Simulation summary

LDA gives Pb2SSe (11-20) (space group R-3m) (d_slab = 8.6 Å) (remark: doubtful: it includes the strain energy of another functional's geometry) a γ_surf of 0.46 J/m^2. PBEsol gives Sr2InPO6 (space group Fm-3m) a volume per atom of 11.4 A^3/atom. PBE gives Ge3Sn3P6N2 (space group P-6) a calculated density of 3.987 g/cc, a mean NN distance of 2.156 Å, an a of 9.946 Å, a cell parameter along the c axis of 3.830 Å, an average distance between N and its 3 nearest neighbours of 1.985 Å and an average distance between P and its 3 nearest neighbours of 2.460 Å. vdW-DF-cx predicts that Al2AsN (space group P4/mmm) (remark: doubtful: it includes the strain energy of another functional's geometry) has a ΔH_mix relative to AlN (Fm-3m) and AlAs (Fm-3m) of 810.3 meV atom⁻¹. PBE gives D022-TiGa3 (100) (space group I4/mmm) (d_slab = 7.6 Å) a mean NN distance of 2.709 Å, a geometric slab thickness excluding atomic radii of 5.975 Å and a smallest interatomic separation of 2.667 Å. r2SCAN predicts that Ta_Nb in NbWS3Te (space group P3m1) (1 of 4 replaced) (remark: doubtful: it includes the strain energy of another functional's geometry) has a ΔE_sub of 0.20 eV. HSE06@PBE predicts that CsK3P2O6F2 (space group Pmn2_1) has a theoretical bandgap of 6.22 eV. PW91 predicts that ScInN2 (space group P3m1) has a theoretical bandgap of 0.92 eV.